First-principles data

* Mn$_6$BSiGe in #174: DFT-r2SCAN enthalpy of formation -0.28 eV atom⁻¹
* Ru$_2$RhPt in #99: PET-MAD-S 1.6 (machine-learned potential) enthalpy of formation 0.01 eV atom⁻¹
* Mn3Co2Te6 in R-3: DFT-HSE06 (remark: doubtful) enthalpy of formation -0.46 eV atom⁻¹
* CaLa2Au6 in P6/mmm: MS-B86bl (remark: doubtful: it includes the strain energy of another functional's geometry) enthalpy of formation -0.81 eV atom⁻¹
* MoRuGe$_2$ in #4: LAK (remark: doubtful: it includes the strain energy of another functional's geometry) enthalpy of formation -0.12 eV atom⁻¹
* WRu12 in Im-3: DFT-r2SCAN enthalpy of formation 0.26 eV atom⁻¹
* PtNi$_2$Si$_3$ in #160: SevenNet-l3i5 (machine-learned potential) enthalpy of formation -0.44 eV atom⁻¹
* Cr$_4$AgZnTe$_4$Se$_4$ in #44: DFT-PBEsol enthalpy of formation -0.29 eV atom⁻¹
* TaAsO$_5$ in #85: TPSS (remark: doubtful: it includes the strain energy of another functional's geometry) enthalpy of formation -1.96 eV atom⁻¹
* 3R-CaGe$_2$: r2SCAN+rVV10 (remark: doubtful: it includes the strain energy of another functional's geometry) enthalpy of formation -0.56 eV atom⁻¹
* Tl$_2$LiAgI$_2$Cl$_2$ in #25: DFT-HSE06 enthalpy of formation -0.97 eV atom⁻¹
* PbI$_2$ in #156, two-dimensional crystal, layer count 1: rVV10 enthalpy of formation -0.90 eV atom⁻¹
* Zr$_2$Ta$_2$Rh in #139: DFT-PBEsol enthalpy of formation -0.32 eV atom⁻¹
* BaCdBiF in #129: DFT-HSE06 enthalpy of formation -1.87 eV atom⁻¹
* Bi$_4$Sb$_2$Se$_4$S$_2$Te$_3$ in #2: DFT-r2SCAN (remark: doubtful: it includes the strain energy of another functional's geometry) enthalpy of formation -0.28 eV atom⁻¹
* AuCu$_2$Zn in #139: rMS-RPBEl (remark: doubtful: it includes the strain energy of another functional's geometry) enthalpy of formation -0.14 eV atom⁻¹